Computed values

Crystal  Symmetry  System  Functional  Result  lab value
Cu₆PdAl₇Se₁₄  P-4m2, no. 115  -  DFT-PBEsol  bulk elastic modulus 74 GPa  -
C14 HfFe₂ (11-20) surface  P6₃/mmc, no. 194  -  DFT-r2SCAN  surface formation energy 2.68 J m⁻²  -
Sr12Co4MnGa6RhAs6O18  C222  -  DFT-PBEsol  total magnetic moment per atom 0.01 μB per atom  -
Zn₂PdIrS₅  P2₁, no. 4  -  r²SCAN+rVV10  mean atomic volume 18.0 A^3/atom  -
ZnO  Cmmm, no. 65  -  DFT-r2SCAN  formation enthalpy -1.48 eV atom⁻¹  ZnO (zincite, P63mc): formation enthalpy = -83.7 kcal/mol, or -1.81 eV/atom (298 K)
CaNi₄Si₄  I4/m, no. 87  -  DFT-r2SCAN  theoretical energy band gap 0.00 eV  -
NiIn₂  Fm-3m, no. 225  -  DFT-r2SCAN  rigidity modulus 40 GPa; Young's modulus of elasticity 104 GPa  -
IrV₂O₆  P4₂/mnm, no. 136  metal: Li, role: anode  DFT-r2SCAN  average discharge voltage to a 0.05 V cutoff vs. Li metal 1.53 V; Li storage capacity down to 0.05 V 838 mAh/g; relative volume change upon reaction with lithium down to 0.05 V 106 %  -
GaRhF₆  C2/m, no. 12  -  DFT-r2SCAN  formation enthalpy -2.33 eV atom⁻¹  -
Cu2ZnMnIn2O6  Pm  -  r²SCAN+U  rigidity modulus 30 GPa; Young's modulus of elasticity 83 GPa  -
VMo  Pm-3m, no. 221  -  DFT-PBEsol  formation enthalpy -0.12 eV atom⁻¹  -
AlVMoO₄  Imma, no. 74  -  r²SCAN+U  formation enthalpy -2.52 eV atom⁻¹  -